{"compound": "AgCu", "space_group": "P4/mmm, No. 123", "method": "PET-OMAD-S (machine-learned potential)", "formation energy [eV per atom]": 0.1}
{"compound": "BiSb3SeTe5", "space_group": "Cm, No. 8", "method": "PBE+D3(BJ)", "formation energy [eV per atom]": -0.1}